Computed values

[r²SCAN+rVV10 on rescaled rev-vdW-DF2 geometries] Al-terminated NiAl(100) with one Al atom in the surface plane replaced by Ge (remark: the same calculation in rev-vdW-DF2 missed its lab check on pure metals; the clean slab may be magnetic): substitution energy E_sub (Ge on the Al site, elemental solid reference states) = 0.24 eV
[r²SCAN+rVV10 on rescaled rev-vdW-DF2 geometries] one B atom in Ti(0001) (substitutional site, top surface layer) (remark: the same calculation in rev-vdW-DF2 missed its lab check on pure metals; magnetic, but relaxed without spin): energy change on replacing one titanium atom with boron drawn from gaseous BH₃ less 3/2 H₂, the removed atom going to solid titanium = -1.14 eV, energy change on moving the impurity to this site from an equivalent site 4.5 Å below the surface = -0.60 eV